Simulation summary

MgBeS2 (I-42d), (103) surface
functional: r2SCAN
surface energy: 0.75 J/m²

AgPbF6 (P-1)
functional: r2SCANh
formation energy: -1.79 eV per atom

Co4SnS8 (F-43m)
functional: r2SCAN
net magnetic moment: 0.00 μB per atom

Mg4Te3Se (P-4m2)
functional: r2SCAN
density: 3.65 g/cm³
energy above competing phases: 15 meV/atom
cohesive energy: 3.17 eV/atom

Fe13Ga3 (Pm-3m), double counting: fixed, bands: r2scan, kelvin: 300
functional: r2SCAN+DMFT at 300 K with a fixed double counting, paramagnetic
paramagnet's gap by DMFT: 0.0 eV
paramagnet's largest lasting local moment along one axis by DMFT: 2.41 μB
largest instantaneous local moment along one axis by DMFT: 2.66 μB

Ta3Al2Si4(110) surface (C2)
functional: r2SCAN
surface energy: 2.18 J/m²

Mn3Co4Si (Im-3m)
functional: r2SCAN
formation energy: -0.28 eV per atom

Ta3Nb2B6 (Amm2)
functional: r2SCAN
shear modulus: 224 GPa
Young's modulus: 538 GPa

Ti2CrRh (Fm-3m)
functional: r2SCAN
net magnetic moment: 0.20 μB per atom

strontium pyroniobate(010) surface (Cmcm)
functional: r2SCAN
surface energy: 0.51 J/m²

Cu4ZrSe4 (P2/m)
functional: HSE06
calculated least direct gap: 0.59 eV
calculated band gap with spin-orbit coupling: 0.34 eV

Na2C2O4 (P21/c), (11-1) surface
functional: r2SCAN
ionization potential: 6.12 eV

ZnGa2GeN4 (I-42m)
functional: the RPA on formation and cohesion (on r2SCAN's orbitals)
formation energy by the RPA: -0.47 eV per atom
cohesive energy by the RPA: 4.16 eV per atom

AgMnAs2O7 (P2_1/c)
functional: r2SCAN+U
shear modulus: 25 GPa
Young's modulus: 68 GPa

BaYAgTe3 (Cmcm)
functional: r2SCAN+rVV10
formation energy: -1.49 eV per atom

Ba3FeSbO7 (Cmcm)
functional: r2SCAN
density: 6.55 g/cm³
energy above competing phases: -27 meV/atom
cohesive energy: 5.23 eV/atom

KH2PO3S (Cm)
functional: r2SCAN
density: 2.20 g/cm³
energy above competing phases: -17 meV/atom
cohesive energy: 4.18 eV/atom

InSbTe3 (R3m)
functional: r2SCAN+rVV10
density: 6.37 g/cm³
energy above competing phases: 18 meV/atom
cohesive energy: 2.83 eV/atom

L10 MnPd
functional: r2SCAN+rVV10
net magnetic moment: 0.00 μB per atom

Ta2V3Si (P6_3/mmc)
functional: derived from r2SCAN and from the RPA on formation and cohesion (on r2SCAN's orbitals)
disagreement between the RPA's formation energy and the functional's: 0.054 eV per atom

YMn8Ga4 (I-4m2)
functional: r2SCAN
remark: the magnetic order is undecided
net magnetic moment: 0.00 μB per atom

Ni2Ga(21-31) surface (P6_3/mmc), ISPIN = 1
functional: r2SCAN
surface energy: 1.98 J/m²

boron triiodide(0001) surface (P6_3/m)
functional: r2SCAN+rVV10
ionization potential: 6.36 eV

CuAu-I-type platinum manganese
functional: r2SCAN
density: 14.13 g/cm³
energy above competing phases: -172 meV/atom
cohesive energy: 5.21 eV/atom
states at Fermi level: 0.09 per eV per atom

chalcopyrite-type LiPN2
functional: r2SCAN+rVV10
density: 2.97 g/cm³
energy above competing phases: -216 meV/atom
cohesive energy: 4.70 eV/atom

Sr4Zn3Ga (Pmm2)
functional: r2SCAN
largest atomic moment: 0.04 μB
magnetisation: 0.03 T
size of the spin polarisation at Fermi level: 4 %

Mo3Mn3B8 (Pmm2)
functional: r2SCAN
shear modulus: 160 GPa
Young's modulus: 390 GPa

uranium dinitride (Fm-3m)
functional: the RPA on a second structure type (on r2SCAN's orbitals)
relative energy of the rutile form by the RPA: 219 meV per atom
absolute RPA energy difference from the rutile form: 219 meV per atom

VCo (Pm-3m)
functional: r2SCAN+DMFT at 600 K with a fixed double counting
magnetic ions' share of the states at the poorer edge of the gap by DMFT, taken as 0 if there is no gap or a wide band sets it: 0.00 %

CsTb2Ag3Se5 (Cmcm)
functional: r2SCAN+rVV10
bulk modulus: 49 GPa

ThPt (Cmcm)
functional: PBEsol
net magnetic moment: 0.00 μB per atom

half-Heusler LiMgP (F-43m)
functional: the relaxation of a second structure type (r2SCAN)
calculated change of the functional's gap to the ZrBeSi-type form: -1.45 eV
change of volume to the ZrBeSi-type form: -8.8 %